We ran HISS+SOC on Ba<sub>2</sub>LiAuAs<sub>2</sub> [#187] ((10-10) in-plane biaxial strain of +1%) and found that its energy difference ΔE with respect to the unstrained lattice is 1.743 meV atom⁻¹ and its mean biaxial stress (tension positive) is 1.005 GPa. We ran rigid-ion Morse (force field) on high-pressure clinoenstatite (MgSiO<sub>3</sub>) [#15] ((001) in-plane biaxial strain of -2.25%) (remark: doubtful: the cell's symmetry or starting geometry may have kept it from a lower structure) and found that its energy difference ΔE with respect to the unstrained lattice is 7.595 meV atom⁻¹ and its mean biaxial stress (tension positive) is -1.553 GPa. When In<sub>2</sub>GaTe<sub>2</sub>Se [#164] ((11-20) in-plane biaxial strain of +1.5%) is calculated with r2SCAN+SOC, the energy difference ΔE with respect to the unstrained lattice is 2.559 meV atom⁻¹ and the mean biaxial stress (tension positive) is 1.100 GPa. When VFeSb [F-43m] (+1.5% uniaxial strain along [001], other dimensions held) is calculated with PBEsol, the energy difference ΔE with respect to the unstrained lattice is 3.216 meV atom⁻¹ and the uniaxial normal stress (compression negative) is 4.416 GPa. When ordered Mg<sub>0.5</sub>Cd<sub>0.5</sub>O [#166] ((0001) in-plane biaxial strain of +1.6%) is calculated with r2SCAN, the energy difference ΔE with respect to the unstrained lattice is 4.786 meV atom⁻¹ and the mean biaxial stress (tension positive) is 4.400 GPa. We ran PBEsol+D3 on CaMgSe2 [P4/mmm] (-1.5% biaxial strain in the (100) plane) and found that its energy difference ΔE with respect to the unstrained lattice is 4.114 meV atom⁻¹ and its mean biaxial stress (tension positive) is -1.973 GPa. We ran optB86b-vdW on SnGeSTe [#6] ((100) in-plane biaxial strain of -0.5%) and found that its energy difference ΔE with respect to the unstrained lattice is 0.309 meV atom⁻¹ and its mean biaxial stress (tension positive) is -0.339 GPa. When SrTiF<sub>6</sub> [#166] ((0001) in-plane biaxial strain of -0.75%) is calculated with PBEsol, the energy difference ΔE with respect to the unstrained lattice is 0.611 meV atom⁻¹ and the mean biaxial stress (tension positive) is -1.047 GPa. We ran SevenNet-l3i5 (machine-learned potential) on Y<sub>2</sub>ScInN<sub>4</sub> [#65] (under uniaxial strain of -3% in the [010] direction, other dimensions fixed) and found that its energy difference ΔE with respect to the unstrained lattice is 11.08 meV atom⁻¹ and its uniaxial normal stress (compression negative) is -9.254 GPa. We ran PET-OMAD-S (machine-learned potential) on chalcopyrite AgInSe2 [I-42d] (-4.5% uniaxial strain along [110]) and found that its energy difference ΔE with respect to the unstrained lattice is 6.981 meV atom⁻¹ and its uniaxial normal stress (compression negative) is -1.754 GPa. We ran r2SCAN on TlPF<sub>6</sub> [#166] (+1.6% biaxial strain in (0001), no Poisson relaxation) and found that its energy difference ΔE with respect to the unstrained lattice is 1.115 meV atom⁻¹ and its mean biaxial stress (tension positive) is 0.710 GPa. When CaPdF<sub>6</sub> [#225] ((111) in-plane biaxial strain of +3%) is calculated with PET-OMat-S (machine-learned potential), the energy difference ΔE with respect to the unstrained lattice is 4.448 meV atom⁻¹ and the mean biaxial stress (tension positive) is 1.325 GPa. We ran PBEsol on KSrRhH<sub>6</sub> [#216] ((110) in-plane biaxial strain of +3%) and found that its energy difference ΔE with respect to the unstrained lattice is 4.550 meV atom⁻¹ and its mean biaxial stress (tension positive) is 1.872 GPa. When MgCdPbZnSe<sub>4</sub> [#82] (-1% axial strain in the [110] direction) is calculated with vdW-DF2, the energy difference ΔE with respect to the unstrained lattice is 0.219 meV atom⁻¹ and the uniaxial normal stress (compression negative) is -0.210 GPa. When Fe2P-type Pd<sub>2</sub>Ge ((0001) in-plane biaxial strain of -1%) is calculated with PET-OMat-S (machine-learned potential), the energy difference ΔE with respect to the unstrained lattice is 0.453 meV atom⁻¹ and the mean biaxial stress (tension positive) is -0.464 GPa. We ran LDA on LaBiAl<sub>2</sub>O<sub>6</sub> [#146] ((0001) in-plane biaxial strain of +1%) and found that its energy difference ΔE with respect to the unstrained lattice is 2.881 meV atom⁻¹ and its mean biaxial stress (tension positive) is 4.276 GPa. When YAgSSe [Cmm2] (+2.25% uniaxial strain along [010], other dimensions held) is calculated with r2SCAN+D3(BJ)-ATM, the energy difference ΔE with respect to the unstrained lattice is 4.215 meV atom⁻¹ and the uniaxial normal stress (compression negative) is 2.552 GPa. We ran PET-OMat-S (machine-learned potential) on Ni6Ge2Si [P-62m] (-2% biaxial strain in the (0001) plane) and found that its energy difference ΔE with respect to the unstrained lattice is -0.180 meV atom⁻¹ and its mean biaxial stress (tension positive) is 0.060 GPa. We ran r2SCAN on Mg<sub>2</sub>ZnO<sub>3</sub> [#187] ((0001) in-plane biaxial strain of -1%) and found that its energy difference ΔE with respect to the unstrained lattice is 1.935 meV atom⁻¹ and its mean biaxial stress (tension positive) is -2.784 GPa. When V2Pd8NiRu [C2/m] (+1.6% uniaxial strain along [010]) is calculated with PET-OMat-S (machine-learned potential), the energy difference ΔE with respect to the unstrained lattice is 1.842 meV atom⁻¹ and the uniaxial normal stress (compression negative) is 2.514 GPa. When SrAuCuGe<sub>2</sub> [#119] ((001) in-plane biaxial strain of +1.5%) is calculated with PET-OMat-S (machine-learned potential), the energy difference ΔE with respect to the unstrained lattice is 2.640 meV atom⁻¹ and the mean biaxial stress (tension positive) is 1.295 GPa. When In<sub>4</sub>Al<sub>3</sub>As<sub>2</sub>Sb<sub>5</sub> [#160] (+3% axial strain in the [0001] direction) is calculated with HSE06, the energy difference ΔE with respect to the unstrained lattice is 7.766 meV atom⁻¹ and the uniaxial normal stress (compression negative) is 2.692 GPa. When CuAlSe<sub>2</sub> [#84] ((001) in-plane biaxial strain of +1.5%) is calculated with PBEsol, the energy difference ΔE with respect to the unstrained lattice is 0.981 meV atom⁻¹ and the mean biaxial stress (tension positive) is 0.395 GPa. When VTi2SiC4 [P3m1] (-1% uniaxial strain along [11-20]) is calculated with PET-OMat-S (machine-learned potential), the energy difference ΔE with respect to the unstrained lattice is 0.772 meV atom⁻¹ and the uniaxial normal stress (compression negative) is -2.088 GPa.